Ir3Ge [I4/mcm] by PBEsol → volume per atom 14.1 Å³/atom
NaLiH4O2BrI [Pm] by r2SCAN → volume per atom 15.8 Å³/atom